DFT results

crystal & space group & experimental value & method & result \\
\hline
Hf2GaN & P63/mmc, hexagonal & - & r²SCAN & calculated density 11.90 g/cm^3; energy relative to competing phases 46 meV atom⁻¹; energy of cohesion 6.30 eV/atom; DOS at the Fermi level 0.29 per eV per atom \\
CdGa2SnO6 & R3, rhombohedral & - & r²SCAN & calculated density 6.99 g/cm^3; energy relative to competing phases 55 meV atom⁻¹; energy of cohesion 4.48 eV/atom \\
BaGa2O4 & P6322, hexagonal & - & r2SCAN+rVV10 & calculated density 5.14 g/cm^3; energy relative to competing phases 34 meV atom⁻¹; energy of cohesion 5.28 eV/atom \\
SrAlSiN3 & Cc, monoclinic & SrAlSiN3 (orthorhombic, Cmc21): density = 4.145 g/cm³ (calculated from X-ray cell) & r2SCAN+rVV10 & calculated density 4.21 g/cm^3; energy relative to competing phases 1 meV atom⁻¹; energy of cohesion 5.68 eV/atom \\
L21 ThAu2In & - & - & r2SCAN+rVV10 & calculated density 13.70 g/cm^3; energy relative to competing phases -53 meV atom⁻¹; energy of cohesion 4.85 eV/atom; DOS at the Fermi level 0.47 per eV per atom \\
BaSr26O27 & Fm-3m, cubic & - & r2SCAN0 & calculated density 5.12 g/cm^3; energy relative to competing phases 4 meV atom⁻¹ \\
BaCu & P63/mmc, hexagonal & - & vdW-DF3-opt2 & calculated density 4.88 g/cm^3; energy relative to competing phases -53 meV atom⁻¹; DOS at the Fermi level 0.54 per eV per atom \\
Sc3RuC4 & Immm, orthorhombic & - & r2SCAN+rVV10 & calculated density 5.16 g/cm^3; energy relative to competing phases -99 meV atom⁻¹; energy of cohesion 6.88 eV/atom; DOS at the Fermi level 0.31 per eV per atom \\
CsGeTaS5 & P-1, triclinic & density = 4.363 g/cm³ (triclinic, calculated from X-ray cell) & r²SCAN & calculated density 4.12 g/cm^3; energy relative to competing phases -14 meV atom⁻¹; energy of cohesion 4.41 eV/atom \\
SrAu2 & Imma, orthorhombic & - & r²SCAN & calculated density 10.79 g/cm^3; energy relative to competing phases -57 meV atom⁻¹; energy of cohesion 3.67 eV/atom; DOS at the Fermi level 0.28 per eV per atom \\
YGa & Pm-3m, cubic & - & r²SCAN & calculated density 5.81 g/cm^3; energy relative to competing phases 118 meV atom⁻¹; energy of cohesion 4.13 eV/atom; DOS at the Fermi level 0.38 per eV per atom \\
AgBiS & Pnma, orthorhombic & - & r²SCAN & calculated density 6.79 g/cm^3; energy relative to competing phases 132 meV atom⁻¹; energy of cohesion 2.81 eV/atom \\
Hf3N4 & I4/mmm & Hf3N4 (cubic (c-Hf3N4), I-43d): density = 13.06 g/cm³ & r²SCAN & calculated density 11.11 g/cm^3; energy relative to competing phases 215 meV atom⁻¹; energy of cohesion 7.12 eV/atom; DOS at the Fermi level 0.17 per eV per atom \\
Pr7TiNi8Bi8 & F-43m, cubic & - & r²SCAN & calculated density 9.24 g/cm^3; energy relative to competing phases 138 meV atom⁻¹; DOS at the Fermi level 0.24 per eV per atom \\
HfVW & Imma, orthorhombic & - & r²SCAN & calculated density 13.38 g/cm^3; energy relative to competing phases 1 meV atom⁻¹; energy of cohesion 6.44 eV/atom; DOS at the Fermi level 1.33 per eV per atom \\
CaAc2S4 & I-42d, tetragonal & - & r²SCAN & calculated density 5.79 g/cm^3; energy of cohesion 5.48 eV/atom \\
ZrTa2C3 & P-3m1 & - & r²SCAN & calculated density 11.59 g/cm^3; energy relative to competing phases -1 meV atom⁻¹; energy of cohesion 8.24 eV/atom; DOS at the Fermi level 0.26 per eV per atom \\
ScHf5 & P-62m, hexagonal & - & r²SCAN & calculated density 11.51 g/cm^3; energy relative to competing phases -3 meV atom⁻¹; energy of cohesion 5.98 eV/atom; DOS at the Fermi level 0.60 per eV per atom \\
PtSbI & P42/mmc, tetragonal & - & r2SCAN+rVV10 & calculated density 8.31 g/cm^3; energy relative to competing phases -7 meV atom⁻¹; energy of cohesion 3.83 eV/atom; DOS at the Fermi level 0.20 per eV per atom \\
C2F4 & P21/c & - & r2SCAN+rVV10 & calculated density 2.39 g/cm^3; energy relative to competing phases 428 meV atom⁻¹; energy of cohesion 4.40 eV/atom \\
VNi15Al4 & P4/mmm, tetragonal & - & r²SCAN & calculated density 7.90 g/cm^3; energy relative to competing phases 0 meV atom⁻¹; energy of cohesion 4.84 eV/atom; DOS at the Fermi level 0.49 per eV per atom \\
K3Au3Br8 & C2/c, monoclinic & - & r2SCAN+rVV10 & calculated density 5.29 g/cm^3; energy relative to competing phases 10 meV atom⁻¹; energy of cohesion 2.83 eV/atom \\
Ca3HoPd4 & Im-3m & - & r²SCAN & calculated density 6.99 g/cm^3; energy relative to competing phases 21 meV atom⁻¹; DOS at the Fermi level 0.30 per eV per atom \\
CoAl6Si2 & P-62m, hexagonal & - & r²SCAN & calculated density 3.38 g/cm^3; energy relative to competing phases 73 meV atom⁻¹; energy of cohesion 4.06 eV/atom; DOS at the Fermi level 0.18 per eV per atom \\